Simulation summary

1. CHCHC(O)CHCCHC/Ru(0001): rev-vdW-DF2 Bader charge on the adsorbate (net) -1.62 e, ΔΦ (after minus before adsorption) at one adsorbate per 1.02 nm² -0.49 eV, ω_max of the adsorbate (harmonic) 3048 cm⁻¹
2. Mo(321) with adsorbed MoO(N(CH₃)₂): rev-vdW-DF2 Bader charge on the adsorbate (net) -1.04 e, ΔΦ (after minus before adsorption) at one adsorbate per 1.11 nm² -0.46 eV, ω_max of the adsorbate (harmonic) 2973 cm⁻¹